Calculated properties

Compound & Symmetry & System & Theory & Remark & Result \\
\hline
Ti$_{2}$Se$_{3}$Te & P$\bar{6}$m2 & - & rev-vdW-DF2 & - & crystal density 5.529 g cm⁻³; mean NN distance 2.630 Å; lattice parameter a 3.528 Å; cell length c 25.65 Å; average distance from the Ti site to its 6 nearest neighbors 2.631 Å \\
SrSbO$_{3}$ & C2/m & - & r²SCAN & doubtful & hole effective mass (harmonic mean over directions) 0.822 m_0 \\
Ag$_{2}$CdSnTe$_{4}$ & I$\bar{4}$2m & +2% uniaxial strain along [001] & MGGAC & - & median photon energy of the optical transitions 4.347 eV \\
FeMn$_{2}$Si$_{2}$ & Immm & - & PBEsol & - & calculated energy gap 0.00 eV \\